DFT results

diamond cubic Si [Fd-3m], Tc on Si's site, charge +1, spin 1, about Td symmetry, nucleus: Tc with 4 Si at 2.41 to 2.42 Å, part of the defect and with the most spin / DD-PBE0 on HSE06 geometries (remark: not fully relaxed) / integrated spin magnetization in the atom's Voronoi volume 1.692 electrons